DFT results

[r²SCAN+D3(BJ)-ATM] Ga2Ti2O7(010) in P2_1/c, #14, film thickness 4.9 Å: ionisation energy = 7.29 eV
[hybrid DFT (HSE06)] magnesium titanate(100) in P-1, #2, film thickness 20.1 Å: ionisation energy = 6.54 eV
[DFT (r2SCAN)] InGaAl3As5(010) in Cm, #8, film thickness 6.1 Å: ionisation energy = 5.48 eV
[SG4] ZnMoN2 in P63mc, (11-20) surface, 7.2 Å film: ionisation energy = 3.83 eV
[DFT (PBEsol)] CsAsH2 in Cm, (010) surface, 14.8 Å film: ionisation energy = 3.42 eV
[DFT (PBEsol)] In2Al3N5(100) in C2, #5, film thickness 14.6 Å: ionisation energy = 4.12 eV
[rev-vdW-DF2] Cs3K2AuAs2, film with its surfaces parallel to the (11-20) planes, ~9 Å thick, indexed on the ordered crystal's axes: ionisation energy = 2.61 eV
[MVS] In2GaP2As(100) in I-4m2, #119, film thickness 4.1 Å: ionisation energy = 5.61 eV
[DFT (PBEsol)] MgVI4, neutral I vacancy (next to 2 Mg and 1 V) in a sheet, 36-atom cell: ionisation energy = 3.94 eV
[DFT-LDA] InAl2BAs4(11-20) in R3m, #160, film thickness 5.9 Å: ionisation energy = 4.69 eV
[DFT (PBEsol)] MgLu2TiO6(010) in P2_1/c, #14, film thickness 8.3 Å: ionisation energy = 6.00 eV
[HISS+SOC] Rb4KF5(100) in I4/mmm, #139, film thickness 7.9 Å: ionisation energy = 7.59 eV
[rVV10] ZrSe2I2 in C2/m, sheet, 3 layers: ionisation energy = 5.79 eV
[hybrid DFT (HSE06)] SnHg3Se4(100) in I-42m, #121, film thickness 6.3 Å: ionisation energy = 6.12 eV
[rMS-RPBEl] Al2CS(110) in I-42d, #122, film thickness 10.6 Å: ionisation energy = 5.05 eV
[GAM] VPt2SSe5, free-standing 2D crystal (remark: doubtful): ionisation energy = 5.11 eV
[DFT (r2SCAN)] Li2CeN2(10-11) in P-3m1, #164, film thickness 8.0 Å: ionisation energy = 3.31 eV
[DFT (PBEsol)] Ti3Pt2NiSi3(010) in Imm2, #44, film thickness 12.2 Å: ionisation energy = 4.45 eV
[MVS] CaIr2O6(10-11) in P-31m, #162, film thickness 6.6 Å (remark: doubtful): ionisation energy = 5.71 eV
[N12-SX] PtGeS(100) in Pca2_1, #29, film thickness 5.9 Å: ionisation energy = 6.07 eV
[DFT (PBEsol)] Hg2Zn2S3Se in Cm, (010) surface, 6.0 Å film: ionisation energy = 5.89 eV
[hybrid DFT (HSE06)] MgCu2GeSe4 in I-42m, (100) surface, 14.3 Å film: ionisation energy = 6.55 eV
[WC] Na3H2I(100) in Immm, #71, film thickness 8.6 Å: ionisation energy = 4.85 eV
[MS-B86bl] Na4TlI5(010) in Immm, #71, film thickness 13.2 Å: ionisation energy = 5.59 eV